First-principles data

ordered PbSn2Zn0.5Hg0.5Se4 (C2/m); r2SCAN meta-GGA; average distance d_avg from Hg to the 6 nearest atoms 2.978 Å; average distance d_avg from Zn to the 6 nearest atoms 2.835 Å